Simulation summary

Boltzmann equation in r2SCAN, with Hg's mass set to 112.4 run on Hg2CdSe3 (Imm2, no. 44), temperature: 300, grain: 20, mass of: Hg, mass: 112.4 finished: mean fractional linewidth ⟨Γ/ω⟩ at room temperature from the phonon BTE (r2SCAN, one element assigned a different mass) = 9.72 %
Boltzmann equation in r2SCAN, with In's mass set to 40 run on Pd2InO4 (I41/a), temperature: 300, mass of: In, mass: 40.0 finished: mean fractional linewidth ⟨Γ/ω⟩ at room temperature from the phonon BTE (r2SCAN, one element assigned a different mass) = 1.26 %, relative coherence contribution to the lattice thermal conductivity at room temperature (BTE, r2SCAN, one element's mass changed) = 4.22 %, four-phonon scattering fraction for heat-carrying modes at room temperature from the Boltzmann transport equation with r2SCAN and an altered atomic mass for one element = 9.7 %, phonon mean free path at 50% cumulative lattice thermal conductivity at room temperature (BTE, r2SCAN, one element's mass changed) = 33.5 nm
Boltzmann equation in r2SCAN, with Sb's mass set to 67.7 run on SrSb (P-62m, no. 189), temperature: 300, mass of: Sb, mass: 67.7 finished: mean fractional linewidth ⟨Γ/ω⟩ at room temperature from the phonon BTE (r2SCAN, one element assigned a different mass) = 1.57 %, relative coherence contribution to the lattice thermal conductivity at room temperature (BTE, r2SCAN, one element's mass changed) = 6.49 %, four-phonon scattering fraction for heat-carrying modes at room temperature from the Boltzmann transport equation with r2SCAN and an altered atomic mass for one element = 6.9 %, phonon mean free path at 50% cumulative lattice thermal conductivity at room temperature (BTE, r2SCAN, one element's mass changed) = 24.2 nm
Boltzmann equation in r2SCAN+rVV10, with Ag's mass set to 23 run on AgGe2Te3 (P-1, no. 2), temperature: 300, mass of: Ag, mass: 23.0 finished: mean fractional linewidth ⟨Γ/ω⟩ at room temperature from the phonon BTE (r2SCAN, one element assigned a different mass) = 19.18 %
Boltzmann equation in r2SCAN, with Pb's mass set to 72.6 run on BeZnPb2As4 (I-4, no. 82), temperature: 300, mass of: Pb, mass: 72.6 finished: mean fractional linewidth ⟨Γ/ω⟩ at room temperature from the phonon BTE (r2SCAN, one element assigned a different mass) = 0.67 %, relative coherence contribution to the lattice thermal conductivity at room temperature (BTE, r2SCAN, one element's mass changed) = 0.40 %, four-phonon scattering fraction for heat-carrying modes at room temperature from the Boltzmann transport equation with r2SCAN and an altered atomic mass for one element = 11.1 %, phonon mean free path at 50% cumulative lattice thermal conductivity at room temperature (BTE, r2SCAN, one element's mass changed) = 218.7 nm
Boltzmann equation in r2SCAN, with La's mass set to 30 run on La2SiP (Cmcm, no. 63), temperature: 300, mass of: La, mass: 30.0 finished: mean fractional linewidth ⟨Γ/ω⟩ at room temperature from the phonon BTE (r2SCAN, one element assigned a different mass) = 0.63 %, relative coherence contribution to the lattice thermal conductivity at room temperature (BTE, r2SCAN, one element's mass changed) = 1.33 %, four-phonon scattering fraction for heat-carrying modes at room temperature from the Boltzmann transport equation with r2SCAN and an altered atomic mass for one element = 13.2 %, phonon mean free path at 50% cumulative lattice thermal conductivity at room temperature (BTE, r2SCAN, one element's mass changed) = 40.1 nm
Boltzmann equation in r2SCAN, with Ca's mass set to 112.4 run on sodalite-type Ca4Al6O12Te, temperature: 300, mass of: Ca, mass: 112.4 finished: mean fractional linewidth ⟨Γ/ω⟩ at room temperature from the phonon BTE (r2SCAN, one element assigned a different mass) = 2.83 %, four-phonon scattering fraction for heat-carrying modes at room temperature from the Boltzmann transport equation with r2SCAN and an altered atomic mass for one element = 18.9 %
Boltzmann equation in r2SCAN, with Tl's mass set to 23 run on thallium gallium ditelluride (TlGaTe2) (I4/mcm, no. 140), temperature: 300, grain: 20, mass of: Tl, mass: 23.0 finished: mean fractional linewidth ⟨Γ/ω⟩ at room temperature from the phonon BTE (r2SCAN, one element assigned a different mass) = 17.05 %
Boltzmann equation in r2SCAN, with Sc's mass set to 127.6 run on Sc4GeTe4 (C2/m), temperature: 300, mass of: Sc, mass: 127.6 finished: mean fractional linewidth ⟨Γ/ω⟩ at room temperature from the phonon BTE (r2SCAN, one element assigned a different mass) = 0.92 %, relative coherence contribution to the lattice thermal conductivity at room temperature (BTE, r2SCAN, one element's mass changed) = 2.46 %, four-phonon scattering fraction for heat-carrying modes at room temperature from the Boltzmann transport equation with r2SCAN and an altered atomic mass for one element = 6.1 %, phonon mean free path at 50% cumulative lattice thermal conductivity at room temperature (BTE, r2SCAN, one element's mass changed) = 38.1 nm
Boltzmann equation in r2SCAN+rVV10, with Co's mass set to 112.4 run on CoGa2S4 (I-4), temperature: 300, mass of: Co, mass: 112.4 finished: mean fractional linewidth ⟨Γ/ω⟩ at room temperature from the phonon BTE (r2SCAN, one element assigned a different mass) = 0.67 %, relative coherence contribution to the lattice thermal conductivity at room temperature (BTE, r2SCAN, one element's mass changed) = 0.36 %, four-phonon scattering fraction for heat-carrying modes at room temperature from the Boltzmann transport equation with r2SCAN and an altered atomic mass for one element = 6.9 %, phonon mean free path at 50% cumulative lattice thermal conductivity at room temperature (BTE, r2SCAN, one element's mass changed) = 162.8 nm
Boltzmann equation in r2SCAN, with Mn's mass set to 24.3 run on Mg2MnF6 (P42/mnm), temperature: 300, mass of: Mn, mass: 24.3 finished: mean fractional linewidth ⟨Γ/ω⟩ at room temperature from the phonon BTE (r2SCAN, one element assigned a different mass) = 1.80 %, relative coherence contribution to the lattice thermal conductivity at room temperature (BTE, r2SCAN, one element's mass changed) = 8.74 %, four-phonon scattering fraction for heat-carrying modes at room temperature from the Boltzmann transport equation with r2SCAN and an altered atomic mass for one element = 9.8 %, phonon mean free path at 50% cumulative lattice thermal conductivity at room temperature (BTE, r2SCAN, one element's mass changed) = 14.3 nm
Boltzmann equation in r2SCAN, with Ge's mass set to 118.7 run on Ca3Ga2Ge2SiO12 (I41/acd, no. 142), temperature: 300, mass of: Ge, mass: 118.7 finished: mean fractional linewidth ⟨Γ/ω⟩ at room temperature from the phonon BTE (r2SCAN, one element assigned a different mass) = 1.35 %, relative coherence contribution to the lattice thermal conductivity at room temperature (BTE, r2SCAN, one element's mass changed) = 12.00 %, four-phonon scattering fraction for heat-carrying modes at room temperature from the Boltzmann transport equation with r2SCAN and an altered atomic mass for one element = 3.9 %, phonon mean free path at 50% cumulative lattice thermal conductivity at room temperature (BTE, r2SCAN, one element's mass changed) = 87.6 nm
Boltzmann equation in r2SCAN, with Te's mass set to 183.8 run on NiTeO4 (P21/c, no. 14), temperature: 300, mass of: Te, mass: 183.8 finished: mean fractional linewidth ⟨Γ/ω⟩ at room temperature from the phonon BTE (r2SCAN, one element assigned a different mass) = 0.92 %, relative coherence contribution to the lattice thermal conductivity at room temperature (BTE, r2SCAN, one element's mass changed) = 1.01 %, four-phonon scattering fraction for heat-carrying modes at room temperature from the Boltzmann transport equation with r2SCAN and an altered atomic mass for one element = 3.6 %, phonon mean free path at 50% cumulative lattice thermal conductivity at room temperature (BTE, r2SCAN, one element's mass changed) = 62.7 nm
Boltzmann equation in r2SCAN+rVV10, with As's mass set to 10.8 run on luzonite Cu3AsS4, temperature: 300, mass of: As, mass: 10.8 finished: mean fractional linewidth ⟨Γ/ω⟩ at room temperature from the phonon BTE (r2SCAN, one element assigned a different mass) = 3.35 %, relative coherence contribution to the lattice thermal conductivity at room temperature (BTE, r2SCAN, one element's mass changed) = 3.19 %, four-phonon scattering fraction for heat-carrying modes at room temperature from the Boltzmann transport equation with r2SCAN and an altered atomic mass for one element = 15.5 %, phonon mean free path at 50% cumulative lattice thermal conductivity at room temperature (BTE, r2SCAN, one element's mass changed) = 164.1 nm
Boltzmann equation in r2SCAN+rVV10, with Hg's mass set to 65.4 run on HgRuO4 (P2/c, no. 13), temperature: 300, mass of: Hg, mass: 65.4 finished: mean fractional linewidth ⟨Γ/ω⟩ at room temperature from the phonon BTE (r2SCAN, one element assigned a different mass) = 2.71 %, relative coherence contribution to the lattice thermal conductivity at room temperature (BTE, r2SCAN, one element's mass changed) = 7.21 %, four-phonon scattering fraction for heat-carrying modes at room temperature from the Boltzmann transport equation with r2SCAN and an altered atomic mass for one element = 9.3 %, phonon mean free path at 50% cumulative lattice thermal conductivity at room temperature (BTE, r2SCAN, one element's mass changed) = 13.5 nm
Boltzmann equation in r2SCAN+rVV10, with Ba's mass set to 39.1 run on LiBa2AlGe2 (Ibam, no. 72), temperature: 300, mass of: Ba, mass: 39.1 finished: mean fractional linewidth ⟨Γ/ω⟩ at room temperature from the phonon BTE (r2SCAN, one element assigned a different mass) = 1.40 %, relative coherence contribution to the lattice thermal conductivity at room temperature (BTE, r2SCAN, one element's mass changed) = 4.00 %, four-phonon scattering fraction for heat-carrying modes at room temperature from the Boltzmann transport equation with r2SCAN and an altered atomic mass for one element = 6.0 %, phonon mean free path at 50% cumulative lattice thermal conductivity at room temperature (BTE, r2SCAN, one element's mass changed) = 26.6 nm
Boltzmann equation in r2SCAN, with Cs's mass set to 39.1 run on Cs4IrO4 (C2/m, no. 12), temperature: 300, mass of: Cs, mass: 39.1 finished: mean fractional linewidth ⟨Γ/ω⟩ at room temperature from the phonon BTE (r2SCAN, one element assigned a different mass) = 4.57 %, relative coherence contribution to the lattice thermal conductivity at room temperature (BTE, r2SCAN, one element's mass changed) = 15.98 %, four-phonon scattering fraction for heat-carrying modes at room temperature from the Boltzmann transport equation with r2SCAN and an altered atomic mass for one element = 13.7 %, phonon mean free path at 50% cumulative lattice thermal conductivity at room temperature (BTE, r2SCAN, one element's mass changed) = 8.8 nm
Boltzmann equation in r2SCAN, with Ca's mass set to 87.6 run on calcium ferrate(VI) (CaFeO4) (I41/a, no. 88), temperature: 300, mass of: Ca, mass: 87.6 finished: mean fractional linewidth ⟨Γ/ω⟩ at room temperature from the phonon BTE (r2SCAN, one element assigned a different mass) = 2.75 %, relative coherence contribution to the lattice thermal conductivity at room temperature (BTE, r2SCAN, one element's mass changed) = 11.73 %, four-phonon scattering fraction for heat-carrying modes at room temperature from the Boltzmann transport equation with r2SCAN and an altered atomic mass for one element = 10.1 %, phonon mean free path at 50% cumulative lattice thermal conductivity at room temperature (BTE, r2SCAN, one element's mass changed) = 7.6 nm
Boltzmann equation in r2SCAN, with Tb's mass set to 138.9 run on Tb2C2Te (C2/c, no. 15), temperature: 300, grain: 20, mass of: Tb, mass: 138.9 finished: mean fractional linewidth ⟨Γ/ω⟩ at room temperature from the phonon BTE (r2SCAN, one element assigned a different mass) = 2.32 %, relative coherence contribution to the lattice thermal conductivity at room temperature (BTE, r2SCAN, one element's mass changed) = 5.25 %, four-phonon scattering fraction for heat-carrying modes at room temperature from the Boltzmann transport equation with r2SCAN and an altered atomic mass for one element = 12.4 %, phonon mean free path at 50% cumulative lattice thermal conductivity at room temperature (BTE, r2SCAN, one element's mass changed) = 11.1 nm
Boltzmann equation in r2SCAN+rVV10, with Li's mass set to 2 run on Li2MgH4 (Cmmm, no. 65), temperature: 300, mass of: Li, mass: 2.0 finished: mean fractional linewidth ⟨Γ/ω⟩ at room temperature from the phonon BTE (r2SCAN, one element assigned a different mass) = 8.34 %
Boltzmann equation in r2SCAN, with Se's mass set to 27 run on Y3GaSe2 (C2/m, no. 12), temperature: 300, grain: 20, mass of: Se, mass: 27.0 finished: mean fractional linewidth ⟨Γ/ω⟩ at room temperature from the phonon BTE (r2SCAN, one element assigned a different mass) = 0.69 %, four-phonon scattering fraction for heat-carrying modes at room temperature from the Boltzmann transport equation with r2SCAN and an altered atomic mass for one element = 5.7 %, phonon mean free path at 50% cumulative lattice thermal conductivity at room temperature (BTE, r2SCAN, one element's mass changed) = 61.2 nm